Calculated properties

* 4H-SiC (No. 186), complex formed by P replacing C and Ti replacing Si: HSE06 net spin moment (charge +1) 0 μB, net spin moment (charge 0) 1 μB